DFT results

PBEsol ΔSCF on r²SCAN+rVV10 geometries predicts that a surface Hf atom (bonded to 4 O and 2 H, and to Si of the adsorbate; 0.8 Å below the adsorbate-free surface's top heavy atom) beside intact adsorbed Si2H6 on bare monoclinic HfO2(001) (coverage 0.95 per nm²) (remark: its lab check passed, but had no case like this; the surface is metastable, as it has a lower form; its calibration, in a metal, may not carry over; at best metastable, as a reacted form is lower; a bond of the surface opens; less sure for a transition metal in a compound) has a Hf 4f7/2 BE (vs. E_vac of the adsorbate-free surface, one-point calibration to experiment) of 21.59 eV.